DFT results

PBEsol run on Ce-activated {Ca10Y2}[Hf8](Al10Si2)O48 finished: host lattice constant = 12.405 Å
PBEsol run on Ce-activated {Y12}[Al5Ga3](Al7Ga5)O48 finished: host lattice constant = 12.096 Å
VASP (PBE) run on Ce-activated {Ca10Y2}[Ga6Mg2](Si12)O48 finished: host lattice constant = 12.135 Å, emission photon energy = 2.344 eV, vibronic bandwidth (300 K) = 242 meV
VASP (LDA) run on Ce-activated {Ca7Sr3Lu2}[Sc6Mg2](Si12)O48 finished: host lattice constant = 12.117 Å, emission photon energy = 2.412 eV, vibronic bandwidth (300 K) = 227 meV
VASP (PBE) run on Ce-activated {Ca8Y4}[Hf8](Al12)O48 finished: host lattice constant = 12.538 Å, emission photon energy = 2.823 eV, vibronic bandwidth (300 K) = 209 meV
PBEsol run on Ce-activated {Lu6Y6}[Al4Mg2Sc2](Al5Ga5Si2)O48 finished: host lattice constant = 12.073 Å